First-principles data

| Formula | Symmetry | Method | Result |
|---|---|---|---|
| HfTiB2 | P21/m | PBE | density of states within about 0.4 eV of the Fermi level 0.537 states/eV per atom |
| CdMnSSe | R3m | PBEsol | density of states within about 0.4 eV of the Fermi level 0.181 states/eV per atom; largest spin moment on one atom 4.131 μB |